crystal & symmetry & system & theory & remark & result \\
\hline
rutile (TiO₂) & - & +2% axial strain in the [001] direction & Buckingham (force field) & - & E_strain 4.497 meV per atom; axial stress under uniaxial loading (tensile positive) 7.118 GPa \\
RbCuMnS₂ & I-4m2, No. 119 & biaxial ε∥ = -0.5%, (100) plane & SevenNet-l3i5 (machine-learned potential) & - & E_strain 0.202 meV per atom; average in-plane stress (σxx + σyy)/2 (tensile > 0) -0.298 GPa \\
Ni3Cu2Al5 & P4/mmm & -1.5% uniaxial strain along [110] & PBE & doubtful & E_strain 1.457 meV per atom \\
In₅AlP₅As & P3m1, No. 156 & uniaxial ε_[1-100] = +2.4%, ε⊥ = 0 & PET-OMAD-S (machine-learned potential) & - & E_strain 5.004 meV per atom; axial stress under uniaxial loading (tensile positive) 2.612 GPa \\
ScGaAl2N4 & P4mm & -1% uniaxial strain along [100] & PBE & - & E_strain 1.265 meV per atom; axial stress under uniaxial loading (tensile positive) -4.087 GPa \\
ordered Si₀.₅Sn₀.₅ & Pmma, No. 51 & biaxial ε∥ = -3.6%, (100) plane & PET-MAD-S 1.6 (machine-learned potential) & - & E_strain 25.59 meV per atom; average in-plane stress (σxx + σyy)/2 (tensile > 0) -4.324 GPa \\
ordered Sn₀.₂₅Ge₀.₅Si₀.₂₅O₂ & Immm, No. 71 & +3% axial strain in the [001] direction & SevenNet-0 (machine-learned potential) & - & E_strain 8.418 meV per atom; axial stress under uniaxial loading (tensile positive) 8.587 GPa \\
WNbS2Te2 & P3m1 & -3% uniaxial strain along [11-20] & LDA & doubtful: it includes the strain energy of another functional's geometry & E_strain -10.62 meV per atom \\
SbI3 & - & sheet, -1.6% biaxial strain in its plane & PBEsol & - & E_strain 2.011 meV per atom; average in-plane stress (tensile positive) -0.309 N/m \\
GaSbSeTe2 & Imm2 & +1.5% uniaxial strain along [001] & PBEsol & - & E_strain 1.048 meV per atom; axial stress under uniaxial loading (tensile positive) 0.924 GPa \\
Si₂CGe & P-4m2, No. 115 & +1% axial strain in the [110] direction & GFN1-xTB (tight binding) & - & E_strain 0.631 meV per atom; axial stress under uniaxial loading (tensile positive) 1.325 GPa \\
B2 RuAl & Pm-3m & +1.5% biaxial strain in the (001) plane & CHGNet 0.3.0 (machine-learned potential) & - & E_strain 3.932 meV per atom; average in-plane stress (σxx + σyy)/2 (tensile > 0) 3.181 GPa \\